Task: estimate the r2SCAN result for Cd3Al2Te6 (space group R3).
Answer: electron effective mass m* 0.17 m_0